Simulation summary

SrSbI (space group P4/nmm, no. 129) by r2SCAN+rVV10 -> mass density 5.54 g/cm3, E_hull (compound itself excluded from the hull) 10 meV per atom, cohesive energy per atom 3.48 eV/atom, total DOS at the Fermi energy 0.17 per eV per atom
BaSr3H4I4 (space group P4mm, no. 99) by r2SCAN meta-GGA -> net magnetic moment μ 0.00 μ_B/atom
PdInGaTe3 (space group P3m1, no. 156) by DFT (PBEsol) -> formation energy per atom -0.28 eV/atom
InSnSbO6 (space group P312, no. 149) by r2SCAN meta-GGA -> electron band mass 0.23 m0